DFT results

SnGeSeS3 (space group P1, triclinic) by PET-MAD-S 1.6 (machine-learned potential) -> formation energy -0.4 eV atom⁻¹
ordered Sn0.5Si0.5O2 (space group P6_3, hexagonal) by rSCAN (remark: doubtful: it includes the strain energy of another functional's geometry) -> formation energy -2.2 eV atom⁻¹
ordered In0.25Ga0.75S (space group P3m1, trigonal) by rev-vdW-DF2 (remark: doubtful: it includes the strain energy of another functional's geometry) -> formation energy -0.7 eV atom⁻¹
calcite-type GaBO3 by DFT-r2SCAN -> formation energy -2.3 eV atom⁻¹